compound & space group & system & method & remark & result \\
\hline
HfZr2TiS6O2 & C2 & - & SevenNet-l3i5 (machine-learned potential) & doubtful: the cell and its end members may not have kept one structure & mixing enthalpy with respect to C222 HfZr2TiO8 and C222 HfZr2TiS8 189.4 meV per atom \\
Sc4IrCoNi2 (11-20) & No. 166 & 11.1 Å thick & r2SCAN+rVV10 & - & electronic DOS in a window of about ±0.2 eV centered on the Fermi energy 0.576 states/eV per atom \\
VMo3Ga2C2 & No. 156 & - & r²SCAN & - & electronic DOS in a window of about ±0.4 eV centered on the Fermi energy 0.577 states/eV per atom \\
ordered BaGa0.5Al0.5 & No. 160 & Ga_{Al}[0], 28-atom supercell, referenced to the pure elements & PBEsol & - & energy of formation -0.4 eV \\
ScPd2AgGa2 & No. 164 & - & PBEsol & - & C33 144.6 GPa; C44 38.17 GPa; νH 0.355; isotropic aggregate VP 4.559 km/s; polycrystalline shear wave velocity 2.161 km/s; Debye characteristic temperature from elastic data 287.4 K \\
ZnAl2Se3Te & P1 & neutral Al vacancy (site 2 of 2), 35-atom cell, from the pure elements & MACE-MPA-0 (machine-learned potential) & - & energy of formation 3.7 eV \\
Ti7AlO12 & No. 1 & - & PBEsol & doubtful & cell volume per atom 10 Å³ per atom \\
In2Hf2O7 & No. 12 & - & MACE-MPA-0 (machine-learned potential) & doubtful: the cell is unstable against strain in DFT & K0 101 GPa \\